Computed values

compound; symmetry; system; theory; remark; result
Hf5S7Se3; Cm, #8; nanosheet, N = 2 layers; rVV10; -; calculated VBM–CBM gap 0.90 eV
(110)-oriented ScAg8Zn2 surface; C2/m, #12; slab thickness = 4.0 Å; r²SCAN; -; DOS near E_F (about ±0.2 eV) 0.478 states/eV per atom
(010)-oriented AgSbSe surface; Pnma, #62; slab thickness = 10.7 Å; HISS+SOC; doubtful: it includes the strain energy of another functional's geometry; γ_surf 0.45 J/m^2
Sc5Si2Te; Fmmm, #69; I substituting for Te, 1-in-4 replacement; DFT-LDA; -; DOS near E_F (about ±0.4 eV) 1.251 states/eV per atom
(100)-oriented Mg4In5Ga surface; P-1, #2; slab thickness = 10.2 Å; DFT-LDA; -; DOS near E_F (about ±0.2 eV) 0.478 states/eV per atom
CsRbOsO4; I-4, #82; K substituting for Rb, 1-in-4 replacement; r²SCAN; -; ΔE_sub 0.00 eV
Hf2Mo2C3; C2/m, #12; -; r²SCAN; -; volume per atom 12.7 A^3/atom
Ti2Mn2VNiAl2; P-4m2; -; GGA-PBEsol; doubtful; "DOS near E_F (about ±0.4 eV) 0.974 states/eV per atom; maximum spin magnetic moment on a single atom 2.052 Bohr magnetons"
Fe3Pt2Pd3; P-4m2, #115; -; GGA-PBEsol; -; "DOS near E_F (about ±0.4 eV) 0.933 states/eV per atom; spin polarization P close to the Fermi level -41.94 %; maximum spin magnetic moment on a single atom 3.011 Bohr magnetons"
CaLa2AgAu5; Amm2, #38; -; r2SCAN+D4+SOC; doubtful: it includes the strain energy of another functional's geometry; enthalpy of mixing ΔH_mix from the P6/mmm end members CaLa2Ag6 and CaLa2Au6 -17.32 meV per atom
(110)-oriented CrMnIrSi surface; F-43m, #216; slab thickness = 4.1 Å; HSE; -; calculated VBM–CBM gap 0.00 eV
Cd2Hg8Se3S5Te2; C2, #5; -; r²SCAN; -; enthalpy of mixing ΔH_mix from the I-4m2 end members CdHg4Se4Te and CdHg4S4Te 9.933 meV per atom
(110)-oriented IrRhCoAl3 surface; P4mm, #99; slab thickness = 8.3 Å; r²SCAN; -; "DOS near E_F (about ±0.2 eV) 0.361 states/eV per atom; spin polarization P close to the Fermi level -21.09 %; maximum spin magnetic moment on a single atom 1.193 Bohr magnetons"
(101)-oriented Mg5Pt3 surface; I4/mcm, #140; slab thickness = 11.7 Å; r2SCAN+SOC; -; workfunction 3.69 eV
Mo2WZrS6Te2; Cm, #8; -; rVV10; -; calculated VBM–CBM gap 0.00 eV
NaZr2VF11; C2/m, #12; Cl substituting for F (site 4 of 5), 1-in-22 replacement; HSE; -; "calculated largest gap near E_F 3.364 eV; calculated gap between the highest occupied and lowest unoccupied levels 2.838 eV; total spin moment per cell 6 Bohr magnetons; maximum spin magnetic moment on a single atom 2.441 Bohr magnetons"